First-principles data

Crystal, Space group, Case, Theory, Remark, Result, experiment
BeSiAs2, Pna21, -, r2SCAN+rVV10, -, net moment 0.00 μB per atom, -
SnO(SO4), C2/c, -, r2SCAN, -, shear modulus 32 GPa; Young's modulus 83 GPa, -
6H-perovskite Ba3FeRu2O9(10-10) surface, -, -, r2SCAN, -, adsorption energy of H by r2SCAN -0.874 eV, -
Mg2In2Se5, P-3m1, -, r2SCAN+rVV10, -, energy of formation -1.03 eV per atom, -
MgGa2GeN4(230) surface, Pmn21, -, r2SCAN, -, surface energy 1.84 J/m², -
LaBi3Te6, P21/m, -, HSE06, -, calculated least direct gap 1.14 eV, -
Ca2Pt4Zn3, Cmce, (041) surface, r2SCAN, -, surface energy 1.19 J/m², -
RuPS, P21/c, -, HSE06, -, "complexity factor of the holes in HSE06 2.2; hole mass in HSE06, in the lightest direction 0.60 mₑ; hole mass in HSE06, in the heaviest direction 1.56 mₑ; least vertical distance from the holes' band to the next, near its edge, in HSE06 0.02 eV; assured complexity factor of the holes in HSE06 1.1; assured density-of-states mass of the holes in HSE06 0.95 mₑ", -
Y7BiMn8Te8O48, P-1, -, r2SCAN+U, -, volume 12.5 Å³ per atom, -
AgIn3Sb2Te2, P-4m2, -, r2SCAN, -, net moment 0.00 μB per atom, -
Zr2Ta3Ge4, P21/c, (102) surface, r2SCAN, -, surface energy 1.96 J/m², -
NaRhSe2, R-3m, -, r2SCAN+rVV10, -, density 5.88 g/cm³; energy above competing phases 19 meV/atom; cohesive energy 3.92 eV/atom, -
Sr2MnAs2, Cmc21, face: (0 1 0), "a learned potential, on slabs that it relaxed and DFT didn't", -, "mean surface energy of the equilibrium shape, from slabs that a learned potential relaxed and DFT didn't 0.85 J/m²; share of the equilibrium shape on its main form of face, from slabs that a learned potential relaxed and DFT didn't 31 %; flatness of the equilibrium shape, from slabs that a learned potential relaxed and DFT didn't 1.037; elongation of the equilibrium shape, from slabs that a learned potential relaxed and DFT didn't 1.02; sphericity of the equilibrium shape, from slabs that a learned potential relaxed and DFT didn't 0.95; share of the equilibrium shape on {010}, from slabs that a learned potential relaxed and DFT didn't 5 %", -
CuC6O4N6H4(001) surface, P21/c, -, r2SCAN+rVV10, -, surface energy 0.31 J/m², -
Ti2PbC MAX phase, -, -, r2SCAN, -, net moment 0.00 μB per atom, -
C15 HfNi2(100) surface, Fd-3m, spin-paired calculation, r2SCAN, -, surface energy 2.31 J/m², -
Mg8ZnN6(0001) surface, P63/mcm, -, r2SCAN, may be polar, surface energy 1.59 J/m², -
MgAl2O4, Cmcm, -, r2SCAN, -, density 3.96 g/cm³; energy above competing phases 97 meV/atom; cohesive energy 6.05 eV/atom, "MgAl2O4 (Fd-3m): cohesive energy = 6.101 eV per atom; MgAl2O4 (spinel): density = 3.6 g/cm³ (polycrystal, true density of electrofused product, pores excluded)"
ErPtSn, P-62m, -, r2SCAN, -, volume 21.2 Å³ per atom, -
2H-CuAlO2(10-10) surface, -, -, r2SCAN+rVV10, -, surface energy 1.37 J/m², -
CeTiGe(001) surface, I4/mmm, -, r2SCAN, -, adsorption energy of whole H2 in r2SCAN -0.51 eV, -
CaFe2O4-type BaGd2O4, -, -, HSE06, -, net moment 0.00 μB per atom, -
Mg3SeS2, P-3m1, -, r2SCAN, -, net moment 0.00 μB per atom, -
Co7Pt, P-6m2, -, r2SCAN, -, volume 11.4 Å³ per atom, -